| crystal | space group | case | theory | shortest Cr–P separation, defect charge +1 [Å] | Δr(Cr) from the lattice site, q = +1 [Å] | shortest Cr–P separation, defect charge 0 [Å] | Δr(Cr) from the lattice site, q = 0 [Å] | shortest Cr–P separation, defect charge -1 [Å] | Δr(Cr) from the lattice site, q = -1 [Å] |
|---|---|---|---|---|---|---|---|---|---|
| ordered Ga0.25Al0.75P | P-43m, no. 215 | Cr incorporated on the Ga sublattice (Cr_Ga), ordered alloy | DD-RSH-CAM | 2.37 | 0.02 | 2.40 | 0.12 | 2.46 | 0.01 |